Computed values

HSE06 gives the (100) facet of Li2ZrO3 (Cmmm, No. 65) (6.3 Å film) a mean NN distance of 1.984 Å, a distance between the top and bottom atomic planes of the slab of 4.352 Å and a minimum atomic pair distance r_min of 1.770 Å.

r2SCAN gives the (001) facet of YGeBi (Cmcm, No. 63) (12.4 Å film) a mean NN distance of 2.861 Å, a distance between the top and bottom atomic planes of the slab of 11.15 Å and a minimum atomic pair distance r_min of 2.474 Å.